Simulation summary

r²SCAN gives nickel substituting for aluminum (NiAl) in OsAl (Pm-3m) (chemical potentials bounded by the elemental phases or spontaneous vacancy formation, competing compounds not considered) (remark: not checked against measurements) a defect formation energy of dissolved Ni, Os-rich chemical potentials, bulk Ni reference of 0.63 eV and a defect formation energy of dissolved Ni, Al-rich chemical potentials, bulk Ni reference of 1.52 eV. RPBE on r²SCAN geometries gives In on N's site in TiTaN2 (I41/amd) (an ordered alloy) (remark: not checked against measurements) an In impurity formation energy, referenced to bulk In and N2 of 9.99 eV.